Task: estimate the modified Tersoff (force field) result for hexagonal diamond silicon (+0.8% [0001] uniaxial strain).
Answer: softest optical mode frequency at q = 0 (negative if unstable) 198.4 cm⁻¹